First-principles data

With PBE0-D3(BJ)/SMD//B3LYP-D4, we obtain for the aqueous cleavage of the In-P bond of In(OH)2(H2O)-PH2 (a cluster model of InP) by water (3 further explicit waters, in pure water, hydrolysis) (remark: this method missed its lab check; includes the metal's uptake of water; the metal may hold too few waters) a ΔG(separated reactants → reactant complex) at 25 °C of -10.5 kJ mol⁻¹.

With PBE0-D3(BJ)/SMD//B3LYP-D4, we obtain for cleavage of Si-C in SiF₃-CH₂SiH₃ by 2 HF (aq), cluster model of SiC or SiCO (associative route in 1 M pre-associated etchant with 3 extra explicit solvent waters) (remark: this method missed its lab check) a ΔG(separated reactants → reactant complex) at 25 °C of 29.1 kJ mol⁻¹, a relative Gibbs energy of TS1 (Si-F bond forming and H transfer, 25 °C, separated reactants taken as zero) of 45.5 kJ mol⁻¹, a free energy ΔG of the reaction intermediate referenced to infinitely separated reactants (adduct, 25 °C) of 34.5 kJ mol⁻¹, a relative free energy of the second TS (reference: separated reactants), Si–F bond forming and Si–C bond breaking with transfer of H, 25 °C of 140.7 kJ mol⁻¹ and a Gibbs free energy change from the separated reactants to the product complex at 25 °C of -71.3 kJ mol⁻¹.

Calculations on Ti-O bond scission in Ti(OSiH₃)₂(OH)-OSiH₃ (Ti silicate cluster model) by aqueous HF in the presence of H₃O⁺ (3 additional explicit water molecules, 1 M preassociated etchant, incoming ligand binds to the metal first) with LC-ωPBE-D3(BJ)/SMD//B3LYP-D4 (remark: this method missed its lab check; includes the metal's uptake of water; the metal may hold too few waters; forms with a further bridge, which can be much lower, were left out) yield a ΔG(separated reactants → reactant complex) at 25 °C of -4.7 kJ mol⁻¹, a relative Gibbs energy of TS1 (Ti-F bond forming and H transfer, 25 °C, separated reactants taken as zero) of 16.7 kJ mol⁻¹, a relative Gibbs energy of intermediate 1 (bond intact, new group other than H2O on the metal center, 25 °C, separated reactants = 0) of -17.9 kJ mol⁻¹, a ΔG(separated reactants → Int2) at 25 °C, with the bond still intact and a new ligand other than water on the metal of -29.1 kJ mol⁻¹, a free energy at 25 °C of the third activated complex (cleavage of the Ti-O bond) with the separated reactants taken as zero of 7.1 kJ mol⁻¹ and a Gibbs free energy change from the separated reactants to the product complex at 25 °C of -28.6 kJ mol⁻¹.

Calculations on aqueous-phase In–O bond scission in the In₂O₃ cluster model In(OH)₂(H₂O)-OIn(OH)₂(H₂O) by HO₂⁻ without O–O cleavage in the anion (with 3 extra explicit water molecules and 1 M etchant, route where the new group first attaches to the metal) with ωB97M-V/C-PCM//B3LYP-D4 (remark: this method missed its lab check; includes the metal's uptake of water; the metal may hold too few waters; forms with a further bridge, which can be much lower, were left out) yield a ΔG(separated reactants → reactant complex) at 25 °C of -115.6 kJ mol⁻¹, a ΔG of TS1 for In-O bond formation at 25 °C with respect to the separate reactants of -96.7 kJ mol⁻¹, a relative Gibbs energy of intermediate 1 (bond intact, new group other than H2O on the metal center, 25 °C, separated reactants = 0) of -106.2 kJ mol⁻¹, a free energy at 25 °C of the third activated complex (cleavage of the In-O bond) with the separated reactants taken as zero of -73.0 kJ mol⁻¹ and a Gibbs free energy change from the separated reactants to the product complex at 25 °C of -79.1 kJ mol⁻¹.

With LC-ωPBE-D3(BJ)/SMD//B3LYP-D4, we obtain for the aqueous cleavage of the Si-N bond of Si(OPO(OH)2)(OH)2-NHSiH3 (a cluster model of nitride in phosphoric acid) by F⁻ with NH4⁺ (associative route in 1 M pre-associated etchant with 3 extra explicit solvent waters) (remark: this method missed its lab check) a ΔG(separated reactants → reactant complex) at 25 °C of -28.0 kJ mol⁻¹, a ΔG of TS1 for Si-F bond formation at 25 °C with respect to the separate reactants of 10.5 kJ mol⁻¹, a free energy ΔG of the reaction intermediate referenced to infinitely separated reactants (adduct, 25 °C) of -46.3 kJ mol⁻¹, a ΔG‡(TS2) with respect to the separated reactants for Si–N bond scission at 25 °C of -33.8 kJ mol⁻¹ and a Gibbs free energy change from the separated reactants to the product complex at 25 °C of -53.2 kJ mol⁻¹.

With r2SCAN-D4/SMD//B3LYP-D4, we obtain for the aqueous cleavage of the Si-O bond of SiF₃-OSi(CH₃)₃ (a cluster model of a silylated oxide or low-k film) by water (associative mechanism, in pure water, 3 extra water molecules treated explicitly) (remark: this method missed its lab check) a ΔG(separated reactants → reactant complex) at 25 °C of 26.2 kJ mol⁻¹, a Gibbs free energy of the first intermediate (adduct) relative to the separated reactants at 25 °C of 18.3 kJ mol⁻¹, a Gibbs free energy of the second intermediate (adduct) relative to the separated reactants at 25 °C of 14.6 kJ mol⁻¹, a Gibbs energy of the third reaction intermediate (adduct) minus the summed Gibbs energies of the individual reactants at 25 °C of 22.4 kJ mol⁻¹ and a relative Gibbs energy of TS4 (Si-O bond breaking, 25 °C, separated reactants set to zero) of 38.5 kJ mol⁻¹.

Calculations on the reaction in which HF₂⁻, accompanied by NH₄⁺, splits the Si–N bond of the silicon nitride model fragment Si(NH₂)(OH)₂-NH₂ in an aqueous medium (associative route in 1 M pre-associated etchant with 3 extra explicit solvent waters) with PBE0-D3(BJ)/SMD//B3LYP-D4 (remark: this method missed its lab check) yield a ΔG(separated reactants → reactant complex) at 25 °C of -7.4 kJ mol⁻¹, a ΔG of TS1 for Si-F bond formation at 25 °C with respect to the separate reactants of 20.1 kJ mol⁻¹, a free energy ΔG of the reaction intermediate referenced to infinitely separated reactants (adduct, 25 °C) of -36.0 kJ mol⁻¹, a ΔG‡(TS2) with respect to the separated reactants for Si–N bond scission at 25 °C of -19.0 kJ mol⁻¹ and a Gibbs free energy change from the separated reactants to the product complex at 25 °C of -48.5 kJ mol⁻¹.

With PBE0-D3(BJ)/SMD//B3LYP-D4, we obtain for the aqueous oxidation of the Ge-H bond of GeH(SiH3)2-H (a cluster model of SiGe) by H2SO5 (3 further explicit waters, etchant at 1 mol/L, its parts already together, one-step oxidation) (remark: this method missed its lab check) a ΔG(separated reactants → reactant complex) at 25 °C of 34.5 kJ mol⁻¹, a ΔGTS relative to separated reactants, Ge-O formation, H-O formation, Ge-H scission, O-O scission and H transfer, 25 °C of 100.1 kJ mol⁻¹ and a Gibbs free energy change from the separated reactants to the product complex at 25 °C of -351.9 kJ mol⁻¹.

With r2SCAN-D4/SMD//B3LYP-D4, we obtain for the aqueous cleavage of the Sn-O bond of Sn(OH)3-OIn(OH)2(H2O) (a cluster model of an oxide of In, Ga, Zn or Sn, such as IGZO or ITO) by acid hydrolysis with H3O⁺ (3 further explicit waters, etchant at 1 mol/L, hydrolysis) (remark: this method missed its lab check; includes the metal's uptake of water; the metal may hold too few waters; forms with a further bridge, which can be much lower, were left out) a ΔG(separated reactants → reactant complex) at 25 °C of -131.2 kJ mol⁻¹, a Gibbs energy of the transition state relative to the separated reactants (Sn-O breaking and H transfer, 25 °C) of -81.0 kJ mol⁻¹ and a Gibbs free energy change from the separated reactants to the product complex at 25 °C of -102.2 kJ mol⁻¹.

With r2SCAN-D4/SMD//B3LYP-D4, we obtain for the oxidation of the Si-Si bond of SiH(OH)-Si by H₂O₂ with F⁻ in water, on an edge of a ten-atom silicon cage capped with H as on a (100) face (cluster model) (3 extra waters included explicitly, relative to the preassociated etchant at 1 M, multistep oxidation path) (remark: this method missed its lab check) a ΔG(separated reactants → reactant complex) at 25 °C of 2.7 kJ mol⁻¹, a first transition-state Gibbs energy referenced to infinitely separated reactants (silicon–oxygen bond formation and 2 hydrogen transfers, 25 °C) of 50.2 kJ mol⁻¹, a free energy ΔG of the reaction intermediate referenced to infinitely separated reactants (adduct, 25 °C) of 38.2 kJ mol⁻¹, a Gibbs free energy change from the free reactants to the second transition state (Si–O bond forms as the Si–Si and O–O bonds break, with 2 hydrogen transfers) at 25 °C of 22.0 kJ mol⁻¹ and a Gibbs free energy change from the separated reactants to the product complex at 25 °C of -482.9 kJ mol⁻¹.

Calculations on Si-N cleavage by F⁻(aq) + NH₄⁺(aq) in Si(NH₂)F₂-N(SiH₃)₂ (SiN cluster model) (associative route in 1 M pre-associated etchant with 3 extra explicit solvent waters) with ωB97M-V/C-PCM//B3LYP-D4 (remark: this method missed its lab check) yield a ΔG(separated reactants → reactant complex) at 25 °C of 34.2 kJ mol⁻¹, a Gibbs free energy of the first intermediate (adduct) relative to the separated reactants at 25 °C of -12.3 kJ mol⁻¹, a Gibbs free energy of the second transition state (H transfer) relative to the separated reactants at 25 °C of 4.3 kJ mol⁻¹, a Gibbs free energy of the second intermediate (adduct) relative to the separated reactants at 25 °C of -7.4 kJ mol⁻¹, a ΔG‡ of TS3 for Si–O formation with H transfer at 25 °C, measured from the separated reactants of 10.9 kJ mol⁻¹ and a Gibbs energy of the third reaction intermediate (adduct) minus the summed Gibbs energies of the individual reactants at 25 °C of -45.7 kJ mol⁻¹.

Calculations on the reaction of the HF₂⁻ anion with SiF₃–NHCH₃ (model compound for SiCN) that cleaves the Si–N linkage in water (associative pathway, 3 additional explicit waters, etchant concentration 1 mol/L) with ωB97M-V/SMD//B3LYP-D4 (remark: this method missed its lab check) yield a ΔG(separated reactants → reactant complex) at 25 °C of 27.0 kJ mol⁻¹, a Gibbs free energy of the first intermediate (adduct) relative to the separated reactants at 25 °C of -20.2 kJ mol⁻¹, a G_rel of the 2nd TS (2 H transfers, T = 25 °C, zero at isolated reactants) of -5.9 kJ mol⁻¹, a Gibbs free energy of the second intermediate (adduct) relative to the separated reactants at 25 °C of -57.4 kJ mol⁻¹, a Gibbs free energy of TS3 (Si-F bond formation) relative to the separated reactants at 25 °C of -39.6 kJ mol⁻¹ and a Gibbs energy of the third reaction intermediate (adduct) minus the summed Gibbs energies of the individual reactants at 25 °C of -116.8 kJ mol⁻¹.

With ωB97M-V/C-PCM//B3LYP-D4, we obtain for the aqueous cleavage of the Ge-H bond of GeH3-H by F⁻ with NH4⁺ (3 further explicit waters, etchant at 1 mol/L, its parts already together, direct path with no adduct) (remark: this method missed its lab check) a ΔG(separated reactants → reactant complex) at 25 °C of 39.8 kJ mol⁻¹, a Gibbs free energy of activation for Ge–F bond formation, Ge–H bond cleavage and H transfer at 25 °C relative to the separated reactants of 149.3 kJ mol⁻¹ and a Gibbs free energy change from the separated reactants to the product complex at 25 °C of 37.1 kJ mol⁻¹.

With ωB97M-V/SMD//B3LYP-D4, we obtain for the aqueous cleavage of the Si-O bond of Si(C(CH3)3)(CH3)2-OSiH3 (a cluster model of a silylated oxide or low-k film) by HF with H3O⁺ (3 further explicit waters, etchant at 1 mol/L, its parts already together, direct path with no adduct) (remark: this method missed its lab check) a ΔG(separated reactants → reactant complex) at 25 °C of 21.1 kJ mol⁻¹, a ΔG(TS) vs. isolated reactants at 25 °C (Si–F formation, Si–O scission, 3 H transfers) of 99.3 kJ mol⁻¹ and a Gibbs free energy change from the separated reactants to the product complex at 25 °C of 8.7 kJ mol⁻¹.

Calculations on the aqueous cleavage of the Si-N bond of Si(NHSiH3)2(OH)-NHSiH3 (a cluster model of silicon nitride) by acetic acid (3 further explicit waters, etchant at 1 mol/L, associative path) with ωB97M-V/C-PCM//B3LYP-D4 (remark: this method missed its lab check) yield a ΔG(separated reactants → reactant complex) at 25 °C of 25.1 kJ mol⁻¹, a ΔG of TS1 for Si-O bond formation at 25 °C with respect to the separate reactants of 65.4 kJ mol⁻¹, a free energy ΔG of the reaction intermediate referenced to infinitely separated reactants (adduct, 25 °C) of 29.3 kJ mol⁻¹, a ΔG‡(TS2) with respect to the separated reactants for Si–N bond scission at 25 °C of 37.3 kJ mol⁻¹ and a Gibbs free energy change from the separated reactants to the product complex at 25 °C of 10.3 kJ mol⁻¹.

With ωB97M-V/C-PCM//B3LYP-D4, we obtain for the bond-cleaving attack of HF, accompanied by H₃PO₄, on the Si–N bond of the Si3N4 cluster model Si(NHSiH₃)(NH₂)₂-NH₂ in water (associative route in 1 M pre-associated etchant with 3 extra explicit solvent waters) (remark: this method missed its lab check) a ΔG(separated reactants → reactant complex) at 25 °C of -4.6 kJ mol⁻¹, a ΔG of TS1 for Si-O bond formation at 25 °C with respect to the separate reactants of 13.6 kJ mol⁻¹, a Gibbs free energy of the first intermediate (adduct) relative to the separated reactants at 25 °C of -63.7 kJ mol⁻¹, a ΔG‡ of TS2 (Si–F bond making with H transfer, 25 °C) measured from the separated reactants of 18.8 kJ mol⁻¹, a Gibbs free energy of the second intermediate (adduct) relative to the separated reactants at 25 °C of -74.2 kJ mol⁻¹ and a Gibbs energy of the third reaction intermediate (adduct) minus the summed Gibbs energies of the individual reactants at 25 °C of -87.9 kJ mol⁻¹.

Calculations on the reaction of the OH⁻ anion with Zr(OH)₃–OZr(OH)₃ (model compound for ZrO₂) that cleaves the Zr–O linkage in water (4 extra explicit H2O, [etchant] = 1 M, hydrolysis pathway) with ωB97M-V/C-PCM//B3LYP-D4 (remark: this method missed its lab check; includes the metal's uptake of water; the metal may hold too few waters; forms with a further bridge, which can be much lower, were left out) yield a ΔG(separated reactants → reactant complex) at 25 °C of -173.9 kJ mol⁻¹, a free energy change from the separate reactants to the Zr-O bond-breaking transition state at 25 °C of -130.1 kJ mol⁻¹ and a Gibbs free energy change from the separated reactants to the product complex at 25 °C of -160.3 kJ mol⁻¹.

Calculations on the Si(OH)₃-NH₂ + HF reaction in water (Si–N bond breaking, silicon nitride cluster model) (no further explicit waters, etchant at 1 mol/L, associative path) with ωB97M-V/SMD//B3LYP-D4 (remark: this method missed its lab check) yield a ΔG(separated reactants → reactant complex) at 25 °C of 1.5 kJ mol⁻¹, a ΔG of TS1 for Si-F bond formation at 25 °C with respect to the separate reactants of 16.9 kJ mol⁻¹, a free energy ΔG of the reaction intermediate referenced to infinitely separated reactants (adduct, 25 °C) of -74.4 kJ mol⁻¹, a ΔG‡(TS2) with respect to the separated reactants for Si–N bond scission at 25 °C of -54.7 kJ mol⁻¹ and a Gibbs free energy change from the separated reactants to the product complex at 25 °C of -66.8 kJ mol⁻¹.

With r2SCAN-D4/SMD//B3LYP-D4, we obtain for the aqueous cleavage of the Ge-H bond of GeH3-H by HF with H3O⁺ (3 further explicit waters, etchant at 1 mol/L, its parts already together, direct path with no adduct) (remark: this method missed its lab check) a ΔG(separated reactants → reactant complex) at 25 °C of 26.6 kJ mol⁻¹, a free energy barrier measured from the isolated reactants at 25 °C for forming Ge–F and breaking Ge–H with 3 H transfers of 119.9 kJ mol⁻¹ and a Gibbs free energy change from the separated reactants to the product complex at 25 °C of 14.6 kJ mol⁻¹.

With ωB97M-V/C-PCM//B3LYP-D4, we obtain for the aqueous cleavage of the Zr-O bond of Zr(OH)3-OZr(OH)3 (a cluster model of ZrO2) by H2PO4⁻ (3 further explicit waters, etchant at 1 mol/L, a path on which the metal first binds the new group) (remark: this method missed its lab check; includes the metal's uptake of water; the metal may hold too few waters; forms with a further bridge, which can be much lower, were left out) a ΔG(separated reactants → reactant complex) at 25 °C of -119.9 kJ mol⁻¹, a relative Gibbs energy of TS1 (Zr-O bond forming and H transfer, 25 °C, separated reactants taken as zero) of -107.6 kJ mol⁻¹, a ΔG(separated reactants → Int2) at 25 °C, with the bond still intact and a new ligand other than water on the metal of -118.5 kJ mol⁻¹, a free energy at 25 °C of the third activated complex (cleavage of the Zr-O bond) with the separated reactants taken as zero of -106.2 kJ mol⁻¹ and a Gibbs free energy change from the separated reactants to the product complex at 25 °C of -134.4 kJ mol⁻¹.

Calculations on the aqueous cleavage of the B-O bond of B(OH)2-OSi(OH)3 (a cluster model of borosilicate glass) by H3PO4 (6 further explicit waters, etchant at 1 mol/L, associative path) with ωB97M-V/SMD//B3LYP-D4 (remark: this method missed its lab check) yield a ΔG(separated reactants → reactant complex) at 25 °C of 9.6 kJ mol⁻¹, a relative Gibbs energy of TS1 (B-O bond forming and H transfer, 25 °C, separated reactants taken as zero) of 36.1 kJ mol⁻¹, a free energy ΔG of the reaction intermediate referenced to infinitely separated reactants (adduct, 25 °C) of 30.2 kJ mol⁻¹, a G(TS2) − G(separated reactants) for B–O bond breaking with H transfer at 25 °C of 54.2 kJ mol⁻¹ and a Gibbs free energy change from the separated reactants to the product complex at 25 °C of 37.2 kJ mol⁻¹.

With ωB97M-V/SMD//B3LYP-D4, we obtain for the aqueous cleavage of the Si-H bond of Si(SiH3)3-H (a cluster model of silicon) by water (no further explicit waters, etchant at 1 mol/L, direct path with no adduct) (remark: this method missed its lab check) a ΔG(separated reactants → reactant complex) at 25 °C of 10.9 kJ mol⁻¹, a Gibbs free energy of activation for Si–O bond formation, Si–H bond cleavage and H transfer at 25 °C relative to the separated reactants of 189.6 kJ mol⁻¹ and a Gibbs free energy change from the separated reactants to the product complex at 25 °C of -21.5 kJ mol⁻¹.

With PBE0-D3(BJ)/SMD//B3LYP-D4, we obtain for the cleavage of the Ge–Ge bond in Ge(GeH₃)(OH)₂-GeH₃ (Ge cluster model) by HF in aqueous solution (associative pathway, 6 additional explicit waters, etchant concentration 1 mol/L) (remark: this method missed its lab check) a ΔG(separated reactants → reactant complex) at 25 °C of 12.6 kJ mol⁻¹, a ΔG of TS1 for Ge-F bond formation at 25 °C with respect to the separate reactants of 64.6 kJ mol⁻¹, a Gibbs free energy of the first intermediate (adduct) relative to the separated reactants at 25 °C of 52.8 kJ mol⁻¹, a Gibbs free energy of TS2 (Ge–Ge bond cleavage) relative to the separated reactants at 25 °C of 126.2 kJ mol⁻¹, a Gibbs free energy of the second intermediate (bond cleaved, new group on the central atom) relative to the separated reactants at 25 °C of 118.8 kJ mol⁻¹ and a Gibbs free energy change from the separated reactants to the product complex at 25 °C of 15.1 kJ mol⁻¹.

With ωB97M-V/SMD//B3LYP-D4, we obtain for the aqueous oxidation of the Si-Si bond of SiHF2-SiH3 (a cluster model of silicon) by H2O2 with HCl (3 further explicit waters, etchant at 1 mol/L, its parts already together, multistep oxidation) (remark: this method missed its lab check) a ΔG(separated reactants → reactant complex) at 25 °C of 19.9 kJ mol⁻¹, a free energy ΔG of the reaction intermediate referenced to infinitely separated reactants (adduct, 25 °C) of 48.1 kJ mol⁻¹, a Gibbs energy of the second transition state relative to the separated reactants (2 Si-O bonds form, Si-Si breaks, O-O breaks and H transfer, 25 °C) of 77.0 kJ/mol and a Gibbs free energy change from the separated reactants to the product complex at 25 °C of -540.1 kJ mol⁻¹.